Computed values

With r²SCAN+D3(BJ), we obtain for Hf substituting for Y in Y2Sc6O (space group Fm-3m) (1 in 8) a substitution energy of -0.12 eV.

Calculations on an Y substitutional on U in hexagonal ReUB$_3$ (space group P6$_3$/mmc, no. 194) (substituted fraction x = 1/6) with r2SCAN meta-GGA yield a substitution energy of 0.11 eV.

With optPBE-vdW, we obtain for a Li substitutional on Ni in rhombohedral GaZnNi$_2$Sc$_4$ (space group R$\bar{3}$m, no. 166) (substituted fraction x = 1/8) (remark: doubtful: it includes the strain energy of another functional's geometry) a substitution energy of 0.91 eV.

With HSE06 hybrid DFT, we obtain for a Si substitutional on Sn in cubic SnNi$_2$Ti (space group Fm$\bar{3}$m, no. 225) (substituted fraction x = 1/8) a substitution energy of -0.76 eV.

Calculations on N substituting for O in ilmenite CdSnO3 (space group R-3) (1 in 24) with r2SCAN meta-GGA yield a substitution energy of 4.80 eV.

With HSE06 hybrid DFT, we obtain for Ni substituting for Zr in monoclinic ZrO2 (space group P21/c) (1 in 8) a substitution energy of 10.69 eV.

With r2SCAN meta-GGA, we obtain for a Ge substitutional on Al (site 2 of 2) in defect chalcopyrite Al$_2$CdS$_4$ (substituted fraction x = 1/10) a substitution energy of 3.45 eV.

Calculations on a Ge substitutional on In (next to 4 As) in orthorhombic In$_2$PAs (space group Pmn2$_1$, no. 31) (substituted fraction x = 1/16) with PET-OMat-S (machine-learned potential) yield a substitution energy of 0.62 eV.